Simulation summary

We ran rev-vdW-DF2//r²SCAN+rVV10 on the removal of one surface atom as TaCl3(g) on bare Ta(110) following chlorine adsorption, 6.5 × 10¹⁴ cm⁻² Cl added (0.92 nm² supercell) (remark: not checked against measurements; an upper bound) and found that its E_rem, lowest value among the sites found, any ligands sourced from the surface is 8.55 eV.
When the removal of one surface atom as SiF3(g) on HF-covered 4H-SiC(112̄0) (11.2 HF per nm², starting from the bare surface) (1.07 nm² supercell) is calculated with r²SCAN+rVV10 (remark: not checked against measurements; a rebuilt layer, which a real surface needn't reach; an upper bound), the E_rem, lowest value among the sites found, any ligands sourced from the surface is 4.20 eV.
We ran RPBE//r²SCAN+rVV10 on the removal of one surface atom as H2O(g) on tetragonal SrTiO₃(001) with TiO₂ termination, initially bare, after uptake of 14.9 HF/nm² (1.21 nm² supercell) (remark: not checked against measurements; a rebuilt layer, which a real surface needn't reach; an upper bound) and found that its E_rem, lowest value among the sites found, any ligands sourced from the surface is 0.57 eV.
We ran HSE06//r²SCAN+rVV10 on the removal of one surface atom as H2O(g) on initially clean anatase TiO₂(001) after adsorption of 1.6 HCl/nm² (1.28 nm² supercell) (remark: not checked against measurements; a rebuilt layer, which a real surface needn't reach; an upper bound; the starting surface has a lower form) and found that its E_rem, lowest value among the sites found, any ligands sourced from the surface is 2.01 eV.
We ran r²SCAN+rVV10 on the removal of one surface atom as InCl(g) on clean (110) surface of InP following HCl adsorption to a coverage of 8.2 molecules/nm² (1.47 nm² supercell) (remark: not checked against measurements; a rebuilt layer, which a real surface needn't reach; an upper bound) and found that its E_rem, lowest value among the sites found, any ligands sourced from the surface is 3.14 eV.
We ran r²SCAN+rVV10 on the removal of one surface atom as SiBr2(g) on Si(100) slab with HBr uptake of 6.8 molecules per square nanometre, built from the bare p(2×2) surface with buckled dimers (1.18 nm² supercell) (remark: not checked against measurements; a rebuilt layer, which a real surface needn't reach; an upper bound) and found that its E_rem, lowest value among the sites found, any ligands sourced from the surface is 1.93 eV.
When the removal of one surface atom as CF2(g) on diamond(111), with one H on each top C atom, after replacing 13.7 H per nm² by F (0.88 nm² supercell) is calculated with RPBE//r²SCAN+rVV10 (remark: not checked against measurements; an upper bound), the E_rem, lowest value among the sites found, any ligands sourced from the surface is 6.57 eV.
When the removal of one surface atom as AsCl3(g) on In₀.₅Ga₀.₅As(110) surface carrying 16.5 adsorbed chlorine atoms per nm², with no adsorbates beforehand (1.46 nm² supercell) is calculated with r²SCAN+rVV10 (remark: not checked against measurements; a rebuilt layer, which a real surface needn't reach; an upper bound; the alloy is an ordered stand-in), the E_rem, lowest value among the sites found, any ligands sourced from the surface is 1.68 eV.